Simulation summary

With optB88-vdW//r2SCAN+rVV10, we obtain for the reaction Ge-H* + SiHCl3 → Ge-Cl* + SiH2Cl2 on Si0.5Ge0.5(100)-(2×1) slab with one H adsorbed on each atom of the surface dimers (1.22 nm² cell) (remark: r2SCAN+rVV10 missed its lab check on barriers; one random arrangement of the alloy) an activation barrier from the adsorbed state of 1.21 eV and a transition-state energy relative to the separated reactants of 0.78 eV.
Calculations on the reaction Ru(EtCp)* + H2 → RuH* + EtCpH on amorphous SiO2 with 4.1 OH per nm², carrying the product of O-H* + Ru(EtCp)(dmpd) → O-Ru(EtCp)* + Hdmpd (1.45 nm² cell) with HSE06-D3(BJ)//r2SCAN+rVV10 (remark: not checked against measurements; one patch of a glass that a learned potential made; the precursor's own reaction is doubtful; the reference surface isn't in its lowest form; the reference surface relaxed to a lower form; the saddle may be that of another motion; the slab has a lower form) yield an activation barrier from the adsorbed state of 1.62 eV and a transition-state energy relative to the separated reactants of 1.22 eV.
With r2SCAN+rVV10, we obtain for the etch step (*C)3SiH + OH(g) → (*C)3Si• + H2O(g) (OH• taking H) on hydrogen-terminated 4H-SiC(0001) with one Si-H bond per top-layer Si atom (0.98 nm² cell) (remark: this method missed its lab check on barriers; a lower path may exist; no saddle was found; on the hexagonally stacked one of this polytype's two terraces; semilocal DFT tends to lower or remove radicals' barriers) an E_a from the start of the path of 0.00 eV and an overall activation energy (maximum energy rise from any state to any later state, desorption included) of 0.16 eV.
Calculations on the reaction Ge2H6 → GeH2(GeH3)* + H* (opening one of the surface's Si-Si bonds) on Cl/Si(100)-(2×1) at one Cl per dimer atom (1.18 nm² cell) with r2SCAN+rVV10 (remark: this method missed its lab check on barriers; a lower path may exist) yield an activation barrier from the adsorbed state of 2.14 eV and a transition-state energy relative to the separated reactants of 1.89 eV.